Calculations on As on N's site in β-Si3N4 (P63/m) (charge 0, on the N site with 3 Si at 1.73 to 1.74 Å, atom: As with 3 Si at 2.16 to 2.19 Å and 2 N at 2.78 to 2.79 Å, part of the defect) with r2SCAN meta-GGA yield a Bader charge of As (ground state) of -1.64 e. With r2SCAN meta-GGA, we obtain for a substitutional arsenic dopant complexed with a substitutional phosphorus dopant in Ge (at the measured lattice, charge 0, atom: As with 3 Ge at 2.47 Å, part of the defect) a Bader charge of As (ground state) of -0.32 e.